First-principles data

Task: estimate the AM05 result for Al4 As1 N2 P1 [Cc, #9] (remark: doubtful: it includes the strain energy of another functional's geometry).
Answer: formation energy referenced to the Pmn21 phases of Al2NP and Al2NAs 3.437 meV per atom